DFT results

rev-vdW-DF2//r2SCAN+rVV10 gives the reaction O(surface) + Cl2(g) → 2 Cl(surface) + 1/2 O2(g) on initially clean w-ZnO(101̄0) after exchanging 0.7 O per nm² for 2 Cl each (in-plane supercell area: 1.34 nm2) (remark: not checked against measurements) an average reaction energy from zero to this coverage of -1.55 eV.
RPBE//r2SCAN+rVV10 gives the reaction HCl(g) → HCl(surface, split or whole) on reconstruction of the clean β-phase Ga₂O₃ (010) face, after HCl adsorption (7.3 molecules nm⁻²) (in-plane supercell area: 1.37 nm2) (remark: not checked against measurements; a rebuilt layer, which a real surface needn't reach) an average reaction energy from zero to this coverage of -1.12 eV and a mean reaction energy between 5.1 nm⁻² and this coverage of -0.80 eV.